## Li2AuGe (F-43m, No. 216)
r2SCAN meta-GGA results
reflectance (450 nm): 20 %
reflectance (550 nm): 52 %
reflectance (633 nm): 79 %
reflectance (650 nm): 81 %

## Hf2Cu2Ga3 (Cmcm, No. 63)
r2SCAN meta-GGA results
reflectance (450 nm): 46 %
reflectance (550 nm): 53 %
reflectance (633 nm): 51 %
reflectance (650 nm): 51 %

## Ba3Au8 (Immm, No. 71)
r2SCAN meta-GGA results
reflectance (450 nm): 39 %
reflectance (550 nm): 45 %
reflectance (633 nm): 53 %
reflectance (650 nm): 53 %

## Sc2Rh3In (P-3m1, No. 164)
r2SCAN meta-GGA results
reflectance (450 nm): 38 %
reflectance (550 nm): 44 %
reflectance (633 nm): 53 %
reflectance (650 nm): 55 %

## Ba2MgAu3As4 (P-4m2, No. 115)
r2SCAN meta-GGA results
reflectance (450 nm): 39 %
reflectance (550 nm): 38 %
reflectance (633 nm): 39 %
reflectance (650 nm): 40 %

## Ba4Pd3Ag (Pmm2, No. 25)
r2SCAN meta-GGA results
reflectance (450 nm): 42 %
reflectance (550 nm): 42 %
reflectance (633 nm): 43 %
reflectance (650 nm): 42 %

## NiCu5Zn6 (Cmmm)
r2SCAN meta-GGA results
reflectance (450 nm): 34 %
reflectance (550 nm): 72 %
reflectance (633 nm): 77 %
reflectance (650 nm): 79 %

## HfTiSbAs (P-6m2, No. 187)
r2SCAN meta-GGA results
reflectance (450 nm): 47 %
reflectance (550 nm): 48 %
reflectance (633 nm): 47 %
reflectance (650 nm): 47 %

## ScZr2Rh3 (P4/mmm, No. 123)
r2SCAN meta-GGA results
reflectance (450 nm): 34 %
reflectance (550 nm): 40 %
reflectance (633 nm): 51 %
reflectance (650 nm): 52 %

## Ni2Cu3Zn4 (C2/m, No. 12)
r2SCAN meta-GGA results
reflectance (450 nm): 51 %
reflectance (550 nm): 56 %
reflectance (633 nm): 64 %
reflectance (650 nm): 66 %

## Ba2Cu2In (Cmmm, No. 65)
r2SCAN meta-GGA results
reflectance (450 nm): 51 %
reflectance (550 nm): 51 %
reflectance (633 nm): 52 %
reflectance (650 nm): 53 %

## SrAu8Bi3 (P3m1, No. 156)
r2SCAN meta-GGA results
reflectance (450 nm): 60 %
reflectance (550 nm): 62 %
reflectance (633 nm): 65 %
reflectance (650 nm): 65 %

## Sc6Rh5Ir (Cmmm, No. 65)
r2SCAN meta-GGA results
reflectance (450 nm): 29 %
reflectance (550 nm): 46 %
reflectance (633 nm): 60 %
reflectance (650 nm): 62 %

## Ca2Ir12P7 (P-3, No. 147)
r2SCAN meta-GGA results
reflectance (450 nm): 48 %
reflectance (550 nm): 47 %
reflectance (633 nm): 47 %
reflectance (650 nm): 47 %

## SrMgCuGa2 (Imm2, No. 44)
r2SCAN meta-GGA results
reflectance (450 nm): 56 %
reflectance (550 nm): 60 %
reflectance (633 nm): 55 %
reflectance (650 nm): 55 %

## ThCr2Si2-type SmNi2As2
r2SCAN meta-GGA results
reflectance (450 nm): 39 %
reflectance (550 nm): 49 %
reflectance (633 nm): 53 %
reflectance (650 nm): 53 %